Simulation summary

Formula	Symmetry	Case	lab value	Method	Remark	Result
MnZnFe4O8	F-43m	Pt substituting for Fe, 1 in 8	-	MS0	-	net spin moment of the cell 44 μB; largest spin moment on one atom 4.544 μB
BaTiS4 (001)	C2/c	11.1 Å thick film	-	r²SCAN	-	surface energy 0.29 J/m2
Mg2InBi (100)	Pmmn	13.3 Å thick film	-	vdW-DF3-opt1	doubtful: the cells may differ in a second way, such as a distortion that only some of them made, so their differences needn't come from the stated change	work function 3.99 eV
zirconium disulphide (001)	Fd-3m	5.1 Å thick film	-	DFT-LDA	-	electron affinity 4.93 eV
Gd2NCl3	Pbcn	neutral Cl vacancy (8-fold site), 24-atom cell, from the pure elements	-	r²SCAN	doubtful: it includes the strain energy of another functional's geometry	formation energy 4.41 eV
SrZnC2N4	P21/m	Se substituting for N (site 2 of 3), 1 in 16	-	r²SCAN	doubtful: the cell isn't fully relaxed	net spin moment of the cell 1 μB; largest spin moment on one atom 0.199 μB
NaHgPbSb	F-43m	point defect Se_Sb, 1-in-8 replacement	-	r²SCAN	-	lattice constant a 7.674 Å; mean distance from the doped site to its 8 nearest neighbours 3.203 Å; change in volume per atom -0.848 %
cadmium(II) selenide	P4_2/mnm	-	CdSe (P63mc): refractive index 2.5 (300 K)	GGA-PBEsol	doubtful: the k-mesh, or the interpolation on it, may be too coarse	reflectance at 589 nm 23.74 %; refractive index at 589 nm 2.849; extinction coefficient at 589 nm 0.357
rhombohedral indium(II) selenide	-	point defect Ca_In (site 1 of 2), 1-in-14 replacement	undoped InSe (γ, R3m): band gap 1.26 eV (single crystal, 300 K, direct)	HSE06+D3(BJ)	-	calculated widest gap near the Fermi level 0.917 eV; calculated gap between filled and empty levels 0.000 eV
BaCaZnTe3	Cmcm	neutral point defect v_Zn, 36-atom supercell, elemental reference states	-	GGA-PBEsol	doubtful	formation energy 2.17 eV
Ti2ZnN	P63/mmc	Hg substituting for Zn, 25% Hg	-	mBEEF	-	density of states within about 0.4 eV of the Fermi level 0.491 states/eV per atom
Pt2ZnAu	C2/c	-	-	SG4	-	density of states within about 0.4 eV of the Fermi level 0.510 states/eV per atom; energy of mixing from PtZn and PtAu in the Pmmn structure -21.90 meV/atom
Ba2CuAg3O4	C2/m	-	-	GGA-PBEsol	-	onset of strong absorption (10 per μm) 2.311 eV; reflectance at 589 nm 25.73 %; refractive index at 589 nm 3.031; extinction coefficient at 589 nm 0.272; refractive index at 193 nm 1.611; extinction coefficient at 193 nm 1.321
Zr4InC2Se	P-6m2	neutral In-on-Se antisite, 32-atom cell	-	DFT-LDA	-	density of states within about 0.4 eV of the Fermi level 0.306 states/eV per atom
ordered Ba0.5Sr0.5Se0.75Te0.25	Pmmm	-	-	r²SCAN	-	density 4.713 g/cm³; mean distance to the nearest neighbour 3.258 Å; lattice constant a 4.669 Å; lattice constant b 6.565 Å; lattice constant c 9.362 Å; mean distance from Ba to its 6 nearest neighbours 3.299 Å
BaRhBiO6	P312	(11-20) surface, 10.8 Å film	-	r²SCAN	-	ionization energy 6.09 eV
SnSiCo6Ge4	P6/mmm	-	-	HSE	doubtful	density of states within about 0.4 eV of the Fermi level 0.202 states/eV per atom
Cr5B2Ge	I4/mcm	-	-	DFT-LDA	-	density of states within about 0.4 eV of the Fermi level 1.063 states/eV per atom
ScIn2Hf4N7	C2/m	neutral point defect v_In, 28-atom supercell, elemental reference states	-	GGA-PBEsol	-	formation energy -1.71 eV
Zr2InN	-	thin (11-20)-oriented layer, ~10 Å thick, indexed on the ordered crystal's axes, outermost In replaced by Bi	-	SG4	-	work function 3.23 eV
AlB4N5	Imm2	-	-	r²SCAN	-	calculated widest gap near the Fermi level 3.898 eV; calculated gap between filled and empty levels 3.898 eV
BaAuBiSe3	P21/m	(001) surface, 9.1 Å film	-	vdW-DF-cx	-	ionization energy 5.13 eV
LaPtGa2 (001)	Cmcm	8.6 Å thick film	-	HSE	-	calculated band gap 0.00 eV
Pb3SnS4 (010)	C2/m	8.3 Å thick film	-	GGA-PBEsol	-	surface energy 0.32 J/m2